Simulation summary

Formula, System, Method, Remark, ΔE‡ relative to the separated reactants [eV]
pristine amorphous HfO2, "reaction Ru(EtCp)2 → Ru(EtCp)* + EtCp* (Ru(EtCp)2 = bis(ethylcyclopentadienyl)ruthenium), 1.19 nm² cell", rev-vdW-DF2//r²SCAN+rVV10, r2SCAN+rVV10 missed its lab check on barriers; a lower path may exist; one patch of a glass that a learned potential made, 1.21